Calculated properties

Cs1 Mo3 S3 in P63/m, (10-10) surface plane, 8.0 Å film by SCAN+rVV10 → work function φ 2.78 eV
tetragonal lead titanium oxide in P4mm, vanadium-for-Ti substitution, 12.5% V by HSE → lattice parameter a 3.801 Å, unit-cell edge length c 4.720 Å, average distance from the impurity site to the 5 nearest atoms 1.902 Å, volume change per atom 0.478 %
Bi3 O6 Sc1 in P21/c, (010) surface plane, 6.2 Å film by HSE → EA 2.82 eV
Hg1 S1 Se1 Zn1 in Cm by PET-MAD-S 1.6+D3(BJ) (machine-learned potential) → formation enthalpy -0.57 eV atom⁻¹
Ni4 Rh1 in I4/mmm by GGA-PBEsol → formation enthalpy 0.05 eV atom⁻¹
SrNi4In2 in I4/mcm, (101) surface, 13.8 Å film by r²SCAN → surface energy σ 1.18 J m⁻²
Cs3TeO3F3 in R3, S substituting for O, 1 in 9 by r²SCAN → substitutional energy 1.91 eV
Cu2MoCl6 in R3 by rVV10 (remark: without LO-TO splitting) → ω_max(Γ) 307 cm⁻¹
LiInSi2O6 pyroxene, (001) surface plane, 10.1 Å film by r2SCAN+D3(BJ) → E_vac − E_VBM 6.22 eV
La1 Li2 Na1 P2 in P-3m1, (11-20) surface plane, 10.7 Å film by GGA-PBEsol → EA 2.82 eV
double perovskite MgLa2ZrO6 by MACE-MPA-0 (machine-learned potential) → Voigt–Reuss–Hill shear modulus 67.06 GPa, Hill-averaged Young's modulus 172.6 GPa, Poisson's ratio (Voigt–Reuss–Hill average) 0.287, v_L (polycrystal) 6.138 km s⁻¹, transverse sound velocity v_t of the polycrystalline aggregate 3.354 km s⁻¹, Debye temperature from elastic constants 466.2 K
Al1 Re8 Zr3 in P3m1 by MACE-MPA-0 (machine-learned potential) → Voigt–Reuss–Hill shear modulus 73.45 GPa, Hill-averaged Young's modulus 201.5 GPa, elastic modulus C11 377.5 GPa, elastic modulus C12 216.9 GPa, elastic modulus C13 196.9 GPa, elastic modulus C33 382.6 GPa
C4 Ta2 Ti1 W1, (100)-cut slab, about 9 Å thick by HSE → calculated band gap E_g 0.00 eV
cubic indium digermanate, Ni-for-In substitution, 1 in 8 by r2SCAN+rVV10 → total spin magnetic moment of the cell 3 μB, largest atomic spin magnetic moment 1.912 μB
NbSiSb in P4/nmm by PBEsol+DMFT → maximum PM-phase persistent d-shell moment 0.054 μB, largest instantaneous d-electron local moment 1.714 μB, quasiparticle mass renormalisation 1.066
Co1 Si1 Ti1 in P-62m, Ag-for-Ti substitution, 1 in 9 by rev-vdW-DF2 (remark: doubtful: the average over energy may be far from the value at the Fermi level itself, and can even change the other way) → average DOS within approximately ±0.4 eV of the Fermi level 0.742 states/eV per atom